## ZnAl2S4 in Fd-3m, no. 227
HSEsol results
net moment: 0.00 μB/atom

## MgFeF6 in I4/mmm
r²SCAN+U results
net moment: 0.50 μB/atom